Crystal; Space group; Case; Method; Remark; Result
SnGe11; Pmm2, #25; neutral germanium self-interstitial (Ge_i), 24-atom simulation cell, Ge-rich chemical potentials; PET-MAD-S 1.6 (machine-learned potential); -; formation enthalpy 3.43 eV
PbSnTe2; R3m, #160; (11-20) surface plane, slab thickness = 4.4 Å; DFT (PBEsol); -; surface formation energy 0.28 J m⁻²
Sr2MgAg; P4/mmm, #123; tin-for-magnesium substitution (Sn_Mg), 1 out of 8; PET-OMat-S (machine-learned potential); -; energy of substitution -1.44 eV
WPt5Zn4; P4/mmm, #123; -; DFT (PBEsol); -; "a 2.793 angstrom; lattice parameter c 18.22 angstrom; crystal density 16.59 g/cc; average nearest-neighbor distance ⟨dNN⟩ 2.679 angstrom; minimum interatomic distance 2.655 angstrom"
TaWMo2; Immm, #71; (1 0 0) surface plane, slab thickness = 11.1 Å; DFT (PBEsol); -; vacuum work function 4.20 eV
VSn2S5Se; Cm, #8; freestanding sheet, 1-layer slab; rVV10; doubtful: the smearing may have much effect on the result; net spin moment 0.11 μB per atom
NiAu5In4; C2/m, #12; -; SG4; -; density of states N(E) averaged over approximately EF ± 0.2 eV 0.430 states/eV per atom
stannite Cu2ZnSiTe4; I-42m, #121; niobium-for-silicon substitution (Nb_Si), 1 out of 4; PET-OMat-S (machine-learned potential); -; energy of substitution 0.41 eV